Simulation summary

Q: What does ωB97X-D3(BJ) give for the transition state of the gas-phase silylation Rh(hfac)(CO)2 + SiHCl3 → Rh(SiCl3)(CO)2 + Hhfac (singlet path, step 1 of 2; Hhfac: hexafluoroacetylacetone (enol), hfac: hexafluoroacetylacetonate)?
A: The r(H–O) for the bond made in the reaction is 2.61 angstrom and the bond order (Mayer) of the H–O bond formed on going from reactants to products is 0.00.

Task: estimate the ωB97X-D3(BJ) result for the gas-phase reaction Hf(CH3)2Cp2 + HOSiH2OSiH2OH → Hf(OSiH2OSiH2OH)(CH3)2Cp + CpH (second reactant: a molecular model of a pair of neighbouring silanols; surface modeled: silica).
Answer: H-O distance (shorter reacting bond in the second reactant) 0.96 Å, H-O Mayer bond order (shorter reacting bond in the second reactant) 0.94 and H-O distance (longer reacting bond in the second reactant) 0.97 Å

Task: estimate the ωB97X-D3(BJ) result for the reactant complex of the gas-phase protolysis Cu(dmap)2 + CH3OH → Cu(CH3O)(dmap) + Hdmap (doublet; Hdmap: 1-dimethylamino-2-propanol, dmap: 1-dimethylamino-2-propoxide).
Answer: r(H–O) for the bond made in the reaction 1.71 angstrom and bond order (Mayer) of the H–O bond formed on going from reactants to products 0.12

Task: estimate the ωB97X-D3(BJ) result for the transition state of the gas-phase silylation Sc(acac)3 + SiH4 → Sc(SiH3)(acac)2 + Hacac (singlet path; Hacac: acetylacetone (enol), acac: acetylacetonate).
Answer: H···O separation in the nascent bond 1.01 angstrom and Mayer bond order between the bond-forming H and O atoms 0.77

Q: What does ωB97X-D3(BJ) give for the transition state of the gas-phase silylation Rh(acac)(cod) + SiH2Cl2 → Rh(SiHCl2)(cod) + Hacac (singlet path, step 1 of 2; Hacac: acetylacetone (enol), acac: acetylacetonate, cod: 1,5-cyclooctadiene)?
A: The r(H–O) for the bond made in the reaction is 2.48 angstrom and the bond order (Mayer) of the H–O bond formed on going from reactants to products is 0.00.

Task: estimate the ωB97X-D3(BJ) result for the transition state of the gas-phase protolysis Cu(hfac)(vtms) + HI → Cu(vtms)I + Hhfac (singlet path; Hhfac: hexafluoroacetylacetone (enol), hfac: hexafluoroacetylacetonate, vtms: vinyltrimethylsilane, SiC5H12).
Answer: H···O separation in the nascent bond 1.46 angstrom and Mayer bond order between the bond-forming H and O atoms 0.17

Task: estimate the ωB97X-D3(BJ) result for the gas-phase silylation Ir(acac)(CO)2 + SiH2Cl2 → Ir(SiHCl2)(CO)2 + Hacac (Hacac: acetylacetone (enol), acac: acetylacetonate) (remark: an atom bridges the metal and another atom in the product).
Answer: distance between the newly bonded H and O atoms in the second product 1.01 angstrom and Mayer bond order of the new H-O bond in the second product 0.86

Task: estimate the ωB97X-D3(BJ) result for the post-reaction complex of the gas-phase protolysis Hf(CH₃O)₄ + PH₃ → Hf(CH₃O)₃(PH₂) + CH₃OH (calculated as a singlet).
Answer: r(H–O) for the bond made in the reaction 0.97 angstrom and bond order (Mayer) of the H–O bond formed on going from reactants to products 0.92